Bi substituting for Ni in amorphous Ni50Ta50, mean over sites | r²SCAN (remark: this method missed its lab check; a learned potential made the glass; some hops end in hardly any well; only 1 site gave a value; sites were chosen for an easy hop of the host's atom) | ΔQ relative to Ni self-diffusion (ΔE_m − E_b, vacancy mechanism, E_b > 0 for attraction): -0.11 eV
Zn substituting for Ni in amorphous Ni60Nb40, mean over sites | r²SCAN (remark: this method missed its lab check; a learned potential made the glass; only 2 sites gave a value; sites were chosen for an easy hop of the host's atom) | ΔQ relative to Ni self-diffusion (ΔE_m − E_b, vacancy mechanism, E_b > 0 for attraction): -0.31 eV